Simulation summary

crystal, space group, theory, result
monoclinic lanthanum diselenide, P2_1/c, HSE06, average Se nearest-neighbor distance 2.726 Å
monoclinic ordered SbSe0.5S1.5, Cm, HSE06+D3, average Se nearest-neighbor distance 2.211 Å; average S nearest-neighbor distance 2.364 Å
triclinic SrAs2Se2S2, P1, r2SCAN, average Se nearest-neighbor distance 2.402 Å
monoclinic ordered BiSe1.75S0.25, Cm, HSE06+D3, average Se nearest-neighbor distance 2.500 Å; average S nearest-neighbor distance 2.575 Å
Sn2SiSe2S2, Cm, HSE06, average Se nearest-neighbor distance 2.312 Å; average S nearest-neighbor distance 2.093 Å
monoclinic Sn2KSe4, Cm, HSE06, average Se nearest-neighbor distance 2.520 Å
Na2CdSiSe3S, Cm, HSE06, average Se nearest-neighbor distance 2.289 Å; average S nearest-neighbor distance 2.129 Å